DFT results

Calculations on an I atom (bonded to C) of gaseous iodomethane (CH3I) (in the isolated-molecule limit) with r2SCAN+rVV10 yield an interatomic distance between bonded I and C atoms of 2.14 Å.
With r2SCAN+rVV10, we obtain for an I atom (bonded to C) of gaseous trifluoroiodomethane (CF3I) (in the isolated-molecule limit) an interatomic distance between bonded I and C atoms of 2.16 Å.